First-principles data

amorphous Si3N4 with 4.3 NH2 and 4.3 NH per nm², reaction N-H* + MoO2Cl2 → N-MoO2Cl* + HCl at a full inhibitor layer of dichlorodimethylsilane (bound by SiMe2Cl2 + H* → SiC2H6Cl* + HCl; 2.6 per nm²), 1.16 nm² cell | r2SCAN+rVV10 (remark: one patch of a glass that a learned potential made; the slab has a lower form) | Bader charge on the reacting N atom in the transition state -1.67 e | Bader charge on the reacting H atom in the transition state 0.39 e | Bader charge on the reacting Mo atom in the transition state 2.53 e | Bader charge on the reacting Cl atom in the transition state -0.44 e